{"compound": "In(101) on SrF2(111) (fluorite structure)", "method": "r2SCAN+rVV10", "remark": "this method failed a lab check: a work of adhesion's change between two substrates", "work of separation [J/m²]": 0.310, "work of adhesion (at most twice the metal's surface energy) [J/m²]": 0.315, "contact angle [degrees]": 113}
{"compound": "rhombohedral CaSnF6 (01-12)/tetragonal CuGaS2 (101)", "method": "r2SCAN+rVV10", "work of separation [J/m²]": 0.492, "shortest distance across [Å]": 2.01, "interface dipole [eV]": -1.43}